Calculated properties

| crystal | space group | system | theory | remark | result |
|---|---|---|---|---|---|
| one Sn atom on a perfect, vacancy-free 1T-PtS2 ML sheet (freestanding) | - | - | rev-vdW-DF2 on r²SCAN+rVV10 geometries | the same calculation in r2SCAN+rVV10 missed its lab check; may not be converged; at its deepest site the atom has taken the place of one Pt, which it pushed off | E_b at the lowest-energy site, relative to the free atom (positive = bound) 2.08 eV |
| Mo | Im-3m, no. 229 | pair of substitutional Al and Ti atoms on the Mo sublattice, supercell size: 108 sites | RPBE on rescaled r²SCAN geometries | the same calculation in r2SCAN missed its lab check on indium's pairs in Cu and Ag | binding energy of the lowest-energy configuration found (positive = attractive) -0.011 eV |
| one Ti atom adsorbed on 4% biaxially tensile-strained free-standing pristine monolayer 1H-MoS2 | - | - | RPBE on r²SCAN+rVV10 geometries | the same calculation in r2SCAN+rVV10 missed its lab check | E_b at the lowest-energy site, relative to the free atom (positive = bound) 2.45 eV |
| one Sc atom on free-standing pristine monolayer 1T-HfS2 | - | - | HSE06+rVV10 on r²SCAN+rVV10 geometries | the same calculation in r2SCAN+rVV10 missed its lab check; may not be converged | E_b at the lowest-energy site, relative to the free atom (positive = bound) 3.83 eV; saddle-point energy for passing through, measured from the free-atom limit -0.57 eV |
| Cu | Fm-3m, no. 225 | Mn_Cu-B_i pair, supercell size: 108 sites | RPBE on rescaled r²SCAN geometries | not checked against measurements; the lone B has another site of nearly the same energy | binding energy of the lowest-energy configuration found (positive = attractive) 0.119 eV |
| one Re atom on a perfect, vacancy-free 1T-SnS2 ML sheet (freestanding) | - | - | r²SCAN+rVV10 | this method missed its lab check; a lower state that displaces an atom of the sheet isn't counted | E_b at the lowest-energy site, relative to the free atom (positive = bound) 5.21 eV; most favourable site energy per Re atom relative to bulk Re 2.75 eV |
| one gallium atom on free-standing monolayer 1H-MoSe2 with one molybdenum vacancy | - | - | RPBE on r²SCAN+rVV10 geometries | the same calculation in r2SCAN+rVV10 missed its lab check | E_b at the lowest-energy site, relative to the free atom (positive = bound) 3.93 eV; ΔE at the most stable site, relative to an adatom on the defect-free sheet -3.35 eV |
| one Re atom on a perfect, vacancy-free 1T-PtS2 ML sheet (freestanding) | - | - | rev-vdW-DF2 on r²SCAN+rVV10 geometries | the same calculation in r2SCAN+rVV10 missed its lab check; may not be converged; at its deepest site the atom has taken the place of one Pt, which it pushed off | E_b at the lowest-energy site, relative to the free atom (positive = bound) 5.26 eV |
| single H atom on suspended graphene containing a double vacancy | - | - | r²SCAN+rVV10 | barely checked against measurements | binding energy E_b at the lowest-energy site (with respect to the isolated atom, positive for binding) 2.71 eV |
| single Sr atom on freestanding 1H-NbS2 monolayer with one S vacancy in the top S layer | - | - | r²SCAN+rVV10 on rev-vdW-DF2 geometries | this method missed its lab check; noisy, as this method makes the sheet falsely magnetic; a site away from the opening is lower | E_b at the lowest-energy site, relative to the free atom (positive = bound) 5.03 eV; ΔE at the most stable site, relative to an adatom on the defect-free sheet 0.29 eV |
| single Pb atom adsorbed on a free-standing 1H-MoS2 monolayer containing one substitutional Re at one Mo site | - | - | HSE06+rVV10 on r²SCAN+rVV10 geometries | the same calculation in r2SCAN+rVV10 missed its lab check | E_b at the lowest-energy site, relative to the free atom (positive = bound) 1.13 eV; saddle-point energy for passing through, measured from the free-atom limit 4.30 eV; ΔE at the most stable site, relative to an adatom on the defect-free sheet -0.03 eV; energy at the top of the pass-through path measured from the adatom state on the pristine monolayer 5.41 eV |
| one In atom adsorbed on 2% biaxially tensile-strained free-standing pristine monolayer 1H-MoS2 | - | - | HSE06+rVV10 on r²SCAN+rVV10 geometries | the same calculation in r2SCAN+rVV10 missed its lab check | E_b at the lowest-energy site, relative to the free atom (positive = bound) 1.84 eV; saddle-point energy for passing through, measured from the free-atom limit 3.26 eV |
| Ru | P6_3/mmc, no. 194 | Al_Ru-B_i pair, supercell size: 96 sites | RPBE on rescaled r²SCAN geometries | not checked against measurements; the interaction reaches far, so further shells and periodic images may matter | binding energy of the lowest-energy configuration found (positive = attractive) 0.120 eV |
| isolated In atom on a suspended pristine 1H-WSe2 monolayer | - | - | rev-vdW-DF2 on r²SCAN+rVV10 geometries | the same calculation in r2SCAN+rVV10 missed its lab check | E_b at the lowest-energy site, relative to the free atom (positive = bound) 0.93 eV |
| Co | Fm-3m, no. 225 | pair of carbon and hydrogen interstitials, supercell of 108 sites, pair distance 3.56 Å, 1 shared host neighbour, C with 6 and H with 6 neighbouring Co | PBEsol on rescaled r²SCAN geometries | not checked against measurements | binding energy (positive for attraction) -0.020 eV |
| single Cl atom on free-standing monolayer h-BN with a four-atom hole (one N and its three neighbours) whose 6 edge atoms are each terminated by one H | - | - | HSE06-D3(BJ) on r²SCAN+rVV10 geometries | barely checked against measurements | binding energy E_b at the lowest-energy site (with respect to the isolated atom, positive for binding) 0.69 eV; adsorption energy referenced to ½ Cl2, at the deepest site 0.63 eV; ΔE vs a pristine-sheet adatom (deepest site) -0.19 eV |
| Al | Fm-3m, no. 225 | defect pair of ruthenium and off-center fluorine, each replacing one aluminum atom,, 4.35 Å pair in a 108-site cell, parent sites 2.82 Å apart, no host atom common to both first shells, F–Al coordination number 3 | PBEsol on rescaled r²SCAN geometries | the same calculation in r2SCAN missed its lab check on indium's pairs in Cu and Ag; may include binding to the vacancy beside F; may not be converged with the k-mesh | binding energy (positive for attraction) -0.021 eV |
| Al2Cu | I4/mcm, no. 140 | Ti_Al-N_i pair, θ-type cell of 96 sites, r = 1.92 Å, 1 common host neighbour, 3 Al around N | r²SCAN | not checked against measurements; may not be converged with the k-mesh | binding energy (positive for attraction) -0.001 eV |
| Sc adatom on a free-standing 1H-MoTe2 monolayer with a V_Te2 column vacancy (top and bottom Te of the same column missing) | - | - | rev-vdW-DF2 on r²SCAN+rVV10 geometries | the same calculation in r2SCAN+rVV10 missed its lab check; at its deepest site the atom has taken the place of one Mo, which it pushed off | E_b at the lowest-energy site, relative to the free atom (positive = bound) 4.52 eV; ΔE at the most stable site, relative to an adatom on the defect-free sheet -2.81 eV |
| one scandium atom on an unsupported hexagonal BN monolayer with a 21.8° tilt boundary of five- and seven-membered rings, with N-N bonds | - | - | r²SCAN+rVV10 | this method missed its lab check | E_b at the lowest-energy site, relative to the free atom (positive = bound) 3.68 eV; most favourable site energy per Sc atom relative to bulk Sc 0.52 eV; ΔE at the most stable site, relative to an adatom on the defect-free sheet -3.03 eV |
| single Ca atom on freestanding pristine monolayer InSe | - | - | HSE06+rVV10 on r²SCAN+rVV10 geometries | the same calculation in r2SCAN+rVV10 missed its lab check; may not be converged; a lower state that displaces an atom of the sheet isn't counted | E_b at the lowest-energy site, relative to the free atom (positive = bound) 1.12 eV |
| AlNi | Pm-3m, no. 221 | F-O pair (both atoms off-center substitutionals on Ni sites), CsCl type structure, 108-site supercell, 4.70 Å apart, on lattice sites 2.86 Å apart, sharing no host neighbours, F beside 2 Al, O beside 4 Al and 1 Ni | RPBE on rescaled r²SCAN geometries | not checked against measurements; may include binding to the vacancies beside the guests; the interaction reaches far, so further shells and periodic images may matter | binding energy (positive for attraction) -0.327 eV |
| one Cd atom on free-standing monolayer 1H-WS2 with a vacancy of one W and three of its S neighbours (cut from the upper face) | - | - | HSE06+rVV10 on r²SCAN+rVV10 geometries | the same calculation in r2SCAN+rVV10 missed its lab check | E_b at the lowest-energy site, relative to the free atom (positive = bound) 1.10 eV; saddle-point energy for passing through, measured from the free-atom limit -0.63 eV; ΔE at the most stable site, relative to an adatom on the defect-free sheet -0.88 eV; energy at the top of the pass-through path measured from the adatom state on the pristine monolayer -0.40 eV |
| Hf adatom on a free-standing 1H-MoSe2 monolayer with two neighbouring V_Se2 column vacancies, top and bottom Se missing in each | - | - | HSE06+rVV10 on r²SCAN+rVV10 geometries | the same calculation in r2SCAN+rVV10 missed its lab check; at its deepest site the atom has taken the place of one Mo, which it pushed off | E_b at the lowest-energy site, relative to the free atom (positive = bound) 7.53 eV; ΔE at the most stable site, relative to an adatom on the defect-free sheet -5.32 eV |